compound & space group & system & theory & remark & result \\
\hline
hydroxylated m-HfO$_{2}$(-111) (2.3 terminal OH and 2.3 μ-OH per nm²) & - & band of the bend of OH bonded to two Hf (the 2nd highest in wavenumber of 5 such; 2 modes per cell) at the reacting site after the step (O)2HfCl2* + H2O → (O)2HfCl(OH)* + HCl (earlier: HfCl4 binds at O-H and loses Cl as HCl, then the grafted group loses Cl as HCl to another O-H), cell area 1.3 nm² & DFT-PBEsol & such values missed their lab check in r2SCAN+rVV10; the product may have lower forms & harmonic vibrational frequency (intensity-weighted average) 1023 cm⁻¹ \\
H-passivated Si(110) surface with one H bonded to each top-layer Si & - & band of the Si-H stretch of SiH bonded to three Si (the higher in wavenumber of 2 such; one mode per cell) at the reacting site after the step Si-H* + SiMe3(NMe2) → Si-SiMe3* + HNMe2, cell area 1.3 nm² & r2SCAN+rVV10 & the product may have lower forms & harmonic frequency 2220 cm⁻¹; Morse-estimated fundamental ν$_{01}$ 2148 cm⁻¹; harmonic band position after H → D exchange 1595 cm⁻¹ \\
a-SiO$_{2}$ with 4.1 surface OH sites per nm² & - & band of the symmetric C-H stretch of CH3 bonded to N (3 modes per cell) at the reacting site before the step O-H* + O-Hf(NEtMe)3* → (O)2Hf(NEtMe)2* + HNEtMe (earlier: Hf(NEtMe)4 binds at O-H and loses NEtMe as HNEtMe), cell area 1.5 nm² & DFT-PBEsol & such values missed their lab check in r2SCAN+rVV10; one small patch, and a learned potential made the glass & harmonic vibrational frequency (intensity-weighted average) 2879 cm⁻¹ \\
beta-Ga$_{2}$O$_{3}$ & - & Sn$_{Ga}$-C$_{O}$, charge -1, at a 4-fold site of O and a 6-fold site of Ga, C1 symmetry, local vibrational mode: the only one, mainly a stretch of Ga-C & HSE06 at r2SCAN's lattice & its lab check passed, but had no case like this & harmonic vibrational frequency 915 cm⁻¹ \\
β-Si$_{3}$N$_{4}$(0001) surface terminated with 6.0 NH$_{2}$ and 6.0 NH per nm² & - & gain peak (mostly the symmetric N-H stretch of weakly hydrogen-bonded NH2 bonded to Si; the lower in wavenumber of 2 such) in the infrared difference spectrum (after less before, reacting groups only, field normal to the surface, 20 cm-1 line width) of the step N-H* + Hf(MeCp)2Me(OMe) → N-Hf(MeCp)2(OMe)* + CH4, cell area 1.5 nm² & r2SCAN+rVV10 & such values missed their lab check in r2SCAN+rVV10; the product may have lower forms & harmonic frequency 3466 cm⁻¹ \\
sapphire (Al$_{2}$O$_{3}$) & - & V$_{Al}$-C$_{Al}$, charge -3, C3 symmetry, local vibrational mode: the 2nd highest of 2 & HSE06 at r2SCAN's lattice & its lab check passed, but had no case like this & harmonic vibrational frequency 988 cm⁻¹ \\
4H-SiC & - & H$_{i}$-C$_{i}$, 4H polytype, charge +1, Cs symmetry, local vibrational mode: the 6th highest of 6, in a phonon gap & DFT-r2SCAN & its lab check passed, but had no case like this & harmonic vibrational frequency 648 cm⁻¹ \\
zincblende SiGe & F-43m & H$_{i}$-B$_{Ge}$, an ordered alloy, charge 0, C3v symmetry, local vibrational mode: the 3rd highest of 6 & DFT-r2SCAN & - & harmonic vibrational frequency 532 cm⁻¹; ω$_{harm}$ (64-site cell, 1 k-point) 551 cm⁻¹; mode wavenumber in the harmonic approximation (defect B as B-10 rather than B-11) 552 cm⁻¹ \\